Simulation summary

With ωB97M-V/SMD//B3LYP-D4, we obtain for the aqueous cleavage of the Al-O bond of Al(OH)2(H2O)-OAl(OH)2(H2O) (a cluster model of Al2O3) by acid hydrolysis with H3O⁺ (3 further explicit waters, etchant at 1 mol/L, hydrolysis) (remark: this method missed its lab check; includes the metal's uptake of water; the metal may hold too few waters; forms with a further bridge, which can be much lower, were left out) a Gibbs free energy of the product complex relative to the separated reactants at 25 °C of -29.7 kJ mol⁻¹.
With LC-ωPBE-D3(BJ)/SMD//B3LYP-D4, we obtain for HF2⁻-mediated Ti–O bond scission in the TiO2 model cluster Ti(OH)3-OTi(OH)3 in water (4 further explicit waters, etchant at 1 mol/L, a path on which the metal first binds the new group) (remark: this method missed its lab check; includes the metal's uptake of water; the metal may hold too few waters; forms with a further bridge, which can be much lower, were left out) a Gibbs free energy of the product complex relative to the separated reactants at 25 °C of -25.2 kJ mol⁻¹.
Calculations on the aqueous cleavage of the Si-O bond of Si(OH)3-OB(OH)2 (a cluster model of borosilicate glass) by HF2⁻ with NH4⁺ (3 further explicit waters, etchant at 1 mol/L, its parts already together, associative path) with PBE0-D3(BJ)/SMD//B3LYP-D4 (remark: this method missed its lab check) yield a Gibbs free energy of the product complex relative to the separated reactants at 25 °C of -1.5 kJ mol⁻¹.
Calculations on the aqueous cleavage of the Si-O bond of Si(OH)3-OB(OH)3⁻ (a cluster model of borosilicate glass) by two HF (3 further explicit waters, etchant at 1 mol/L, its parts already together, associative path) with LC-ωPBE-D3(BJ)/SMD//B3LYP-D4 (remark: this method missed its lab check) yield a Gibbs free energy of the product complex relative to the separated reactants at 25 °C of -14.9 kJ mol⁻¹.
Calculations on the aqueous cleavage of the Si-Si bond of SiH(OSiH3)(SiH3)-SiH3 (a cluster model of silicon's native oxide) by HF2⁻ with NH4⁺ (3 further explicit waters, etchant at 1 mol/L, its parts already together, associative path) with ωB97M-V/SMD//B3LYP-D4 (remark: this method missed its lab check) yield a Gibbs free energy of the product complex relative to the separated reactants at 25 °C of -102.0 kJ mol⁻¹.
With ωB97M-V/SMD//B3LYP-D4, we obtain for the aqueous cleavage of the Ge-O bond of Ge(OH)F2-OSiH3 (a cluster model of SiGe's oxide) by HF with H3O⁺ (3 further explicit waters, etchant at 1 mol/L, its parts already together, associative path) (remark: this method missed its lab check) a Gibbs free energy of the product complex relative to the separated reactants at 25 °C of -23.3 kJ mol⁻¹.
Calculations on the aqueous etch step in which acetic acid breaks the In-O bond of the In2O3 model cluster In(OH)2(H2O)-OIn(OH)2(H2O) (3 further explicit waters, etchant at 1 mol/L, a path on which the metal first binds the new group) with LC-ωPBE-D3(BJ)/SMD//B3LYP-D4 (remark: this method missed its lab check; includes the metal's uptake of water; the metal may hold too few waters; forms with a further bridge, which can be much lower, were left out) yield a Gibbs free energy of the product complex relative to the separated reactants at 25 °C of -57.9 kJ mol⁻¹.
Calculations on the aqueous cleavage of the Si-Ge bond of Si(OH)3-GeH3 (a cluster model of SiGe) by water (helped by H3PO4) (3 further explicit waters, etchant at 1 mol/L, associative path) with ωB97M-V/SMD//B3LYP-D4 (remark: this method missed its lab check) yield a Gibbs free energy of the product complex relative to the separated reactants at 25 °C of -70.1 kJ mol⁻¹.
With LC-ωPBE-D3(BJ)/SMD//B3LYP-D4, we obtain for the aqueous cleavage of the In-O bond of In(OH)2(H2O)-OSn(OH)3 (a cluster model of an oxide of In, Ga, Zn or Sn, such as IGZO or ITO) by acid hydrolysis with H3O⁺ (3 further explicit waters, etchant at 1 mol/L, hydrolysis) (remark: this method missed its lab check; includes the metal's uptake of water; the metal may hold too few waters; forms with a further bridge, which can be much lower, were left out) a Gibbs free energy of the product complex relative to the separated reactants at 25 °C of -89.9 kJ mol⁻¹.
With LC-ωPBE-D3(BJ)/SMD//B3LYP-D4, we obtain for the aqueous cleavage of the Si-Si bond of SiF-Si at a corner of a ten-atom cage cut from silicon and capped with H, as on a (111) face (a cluster model of silicon) by F⁻ with NH4⁺ (3 further explicit waters, etchant at 1 mol/L, its parts already together, associative path) (remark: this method missed its lab check) a Gibbs free energy of the product complex relative to the separated reactants at 25 °C of -49.0 kJ mol⁻¹.
With PBE0-D3(BJ)/SMD//B3LYP-D4, we obtain for HF-induced splitting of WO2(OH)-OWO2OH (WO3 model cluster) at its W–O bond under aqueous conditions (3 further explicit waters, etchant at 1 mol/L, a path on which the metal first binds the new group) (remark: this method missed its lab check; includes the metal's uptake of water; the metal may hold too few waters; forms with a further bridge, which can be much lower, were left out) a Gibbs free energy of the product complex relative to the separated reactants at 25 °C of -13.9 kJ mol⁻¹.
With ωB97M-V/C-PCM//B3LYP-D4, we obtain for the aqueous cleavage of the Si-O bond of Si-OH at a corner of the cage Si4O6, whose other corners bear H (a cluster model of SiO2) by water (3 further explicit waters, in pure water, associative path) (remark: this method missed its lab check) a Gibbs free energy of the product complex relative to the separated reactants at 25 °C of 16.4 kJ mol⁻¹.
Calculations on Si(OH)F2–OSiH3 + H2O (aqueous Si–O cleavage, SiO2 cluster model) (2 further explicit waters, in pure water, associative path) with ωB97M-V/SMD//B3LYP-D4 (remark: this method missed its lab check) yield a Gibbs free energy of the product complex relative to the separated reactants at 25 °C of 18.9 kJ mol⁻¹.
Calculations on the aqueous cleavage of the Ge-Ge bond of Ge(OH)2-Ge on an edge of a ten-atom cage cut from germanium and capped with H, as on a (100) face (a cluster model of germanium) by HF2⁻ (3 further explicit waters, etchant at 1 mol/L, associative path) with PBE0-D3(BJ)/SMD//B3LYP-D4 (remark: this method missed its lab check) yield a Gibbs free energy of the product complex relative to the separated reactants at 25 °C of 36.4 kJ mol⁻¹.
With LC-ωPBE-D3(BJ)/SMD//B3LYP-D4, we obtain for H3PO4-induced splitting of Si(OH)F2-OSiH3 (SiO2 model cluster) at its Si–O bond under aqueous conditions (no further explicit waters, etchant at 1 mol/L, associative path) (remark: this method missed its lab check) a Gibbs free energy of the product complex relative to the separated reactants at 25 °C of 36.6 kJ mol⁻¹.
With ωB97M-V/C-PCM//B3LYP-D4, we obtain for aqueous hydrolysis of the Si–O bond in the Al silicate model cluster Si(OH)3-OAl(OH)2(H2O) with the assistance of H3PO4 (3 further explicit waters, etchant at 1 mol/L, associative path) (remark: this method missed its lab check; includes the metal's uptake of water; the metal may hold too few waters; forms with a further bridge, which can be much lower, were left out) a Gibbs free energy of the product complex relative to the separated reactants at 25 °C of 7.1 kJ mol⁻¹.
With LC-ωPBE-D3(BJ)/SMD//B3LYP-D4, we obtain for HF2⁻-induced splitting of the Hf–N bond in the oxidized hafnium nitride surface model HfF3-NHHf(OH)3 under aqueous conditions (3 further explicit waters, etchant at 1 mol/L, a path on which the metal first binds the new group) (remark: this method missed its lab check; includes the metal's uptake of water; the metal may hold too few waters; forms with a further bridge, which can be much lower, were left out) a Gibbs free energy of the product complex relative to the separated reactants at 25 °C of -332.7 kJ mol⁻¹.
With ωB97M-V/C-PCM//B3LYP-D4, we obtain for the aqueous cleavage of the Si-O bond of Si(OSiH3)2(OCH3)-OSiH3 (a cluster model of SiO2) by H3PO4 (3 further explicit waters, etchant at 1 mol/L, associative path) (remark: this method missed its lab check) a Gibbs free energy of the product complex relative to the separated reactants at 25 °C of 25.5 kJ mol⁻¹.